Computed values

Ta₂Ni₅Pd₅ (Pmmm, #47); PET-OMat-S (machine-learned potential); bulk elastic modulus: 188 GPa
Pb₃Si₁₃ (R3m, #160); PET-OMat-S (machine-learned potential); bulk elastic modulus: 64 GPa
CdSbSe₂Cl (C2/m, #12); hybrid DFT (HSE06); bulk elastic modulus: 23 GPa
Hf₂FeSi (Cmcm, #63); MACE-MPA-0 (machine-learned potential); bulk elastic modulus: 125 GPa